1. Cd3 Mg1 Se2 Te2 [Cmm2]: DFT (PBEsol) E_f -0.6 eV/atom
2. Zn4SnGe3N8 [P1]: DFT (PBEsol) (remark: doubtful) static εr 11
3. CdZr₃N (cadmium zirconium nitride) [Pmmm]: hybrid DFT (HSE06) minimum optical phonon frequency ω_min at the Γ point (imaginary modes negative) 92.11 cm-1
4. intermetallic WNi₃In₂ [P4/mmm]: DFT (r2SCAN) mean density of states in a window of roughly ±0.2 eV centred on EF 0.664 states/eV per atom